Computed values

compound; space group; system; method; remark; result
CdC₅ONH₅Cl₂; C2/c; electron transport; r2SCAN + SOC; -; "S (900 K, doping 1e+18 cm⁻³) -751 μV/K; S (900 K, doping 1e+19 cm⁻³) -552 μV/K; S (900 K, doping 1e+20 cm⁻³) -353 μV/K; S (900 K, doping 1e+21 cm⁻³) -145 μV/K"
Mo-Al compound MoAl₃; C2/m; -; r2SCAN + SOC; The undoped crystal's own electrons and holes change the coefficient by 10 μV/K or more up to 10²⁰ per cm³ at 300 K, up to 10²¹ at 600 K and up to 10²¹ at 900 K, and the second set's often at heavier doping and lower temperature too. Those values, of which some even have their sign reversed, hang on the overlap, and on giving electrons and holes the same relaxation time. HSE06 gives these bands a gap of 0.09 eV; "Seebeck coefficient S (undoped, DOS scattering, 300 K) -77 μV/K; Seebeck coefficient S (undoped, DOS scattering, 600 K) -68 μV/K; Seebeck coefficient S (undoped, DOS scattering, 900 K) -59 μV/K"
cesium potassium vanadium fluoride (Cs₂KVF₆); R3̄m; -; r2SCAN+U; -; "r.m.s. amplitude of thermal vibration of Cs along the c-axis at T = 298 K 0.136 Å; rms displacement of Cs perpendicular to c at 298 K 0.134 Å; r.m.s. amplitude of thermal vibration of K along the c-axis at T = 298 K 0.110 Å; rms displacement of K perpendicular to c at 298 K 0.110 Å; r.m.s. amplitude of thermal vibration of V along the c-axis at T = 298 K 0.094 Å; rms displacement of V perpendicular to c at 298 K 0.093 Å"
zinc nickel iron fluoride (ZnNiFeF₆); P4₂nm; at 300 K; r2SCAN+U; -; "lattice thermal conductivity along the a axis within a single 100 nm grain 5.3 W/(m·K); single-grain lattice thermal conductivity κ_l (b axis, 100 nm grain) 5.3 W/(m·K); κ_L ∥ c (within one 100 nm grain) 6.2 W/(m·K)"
Ti₃Mo₃Ge₂Si; P6̄2m; -; r²SCAN; -; "resistivity temperature coefficient α at 300 K 0.37 % per K; 77 K resistivity 15 uOhm cm; 8 nm wire resistivity at 300 K along the best of three axes 66 uOhm cm; current-weighted MFP at 300 K 1.5 nm; transport relaxation time τ_tr (Drude model, 300 K) 4.6 fs; Wiedemann–Franz estimate of κ_e at T = 300 K 6.5 W/(m·K)"
CuNi9O10; P-1; -; r2SCAN+U; -; "phonon free energy at 50 K 59 meV per atom; phonon free energy at 100 K 58 meV per atom; phonon free energy at 200 K 50 meV per atom; phonon free energy at 298 K 34 meV per atom; phonon free energy at 600 K -52 meV per atom; phonon free energy at 1000 K -223 meV per atom"
terbium copper tin sulfide (Tb₃CuSnS₇); P6₃; at 300 K; r²SCAN; -; "median mean free path of heat carriers 23 nm; v_median of heat-carrying phonons 1.9 km s⁻¹; median phonon scattering time for heat-carrying modes 12 ps"
lithium tantalum oxide (LiTaO₃); P2₁3; electron transport; r2SCAN + SOC; -; "S (300 K, doping 1e+18 cm⁻³) -708 μV/K; S (300 K, doping 1e+19 cm⁻³) -510 μV/K; S (300 K, doping 1e+20 cm⁻³) -313 μV/K; S (300 K, doping 1e+21 cm⁻³) -133 μV/K"
copper cobalt fluoride (CuCo₂F₉); C2; -; r2SCAN+U and HSE06; -; highest longitudinal-optic (LO) polar mode frequency 706 cm-1
CaBiSbO₆; P3̄1c; at 600 K; r²SCAN; -; "phonon thermal conductivity 3.5 W/(m·K); lattice thermal conductivity without isotope scattering 3.6 W/(m·K); lattice thermal conductivity including grain-boundary scattering (100 nm grains) 2.8 W/(m·K); thermal diffusivity of the lattice 1.3 mm²/s; C_V per unit volume 2.74 MJ/(m³ K); anharmonic phonon linewidth as a percentage of phonon frequency (weighted by heat capacity) 2.7"
calcium lutetium oxide (CaLu₂O₄); Cmcm; at 600 K; r²SCAN; -; "lattice thermal conductivity along the a axis within a single 100 nm grain 4.3 W/(m·K); single-grain lattice thermal conductivity κ_l (b axis, 100 nm grain) 2.1 W/(m·K); κ_L ∥ c (within one 100 nm grain) 2.2 W/(m·K)"
strontium molybdenum oxide (Sr₂MoO₄); Pbca; -; r2SCAN+U and HSE06; has imaginary modes; "electronic dielectric constant 4.72; ionic permittivity 15.2; optical index n 2.17; optical anisotropy Δn 0.169; normal-incidence reflectivity from ε_∞ 0.137; α_el 13.4 Å³ per formula unit"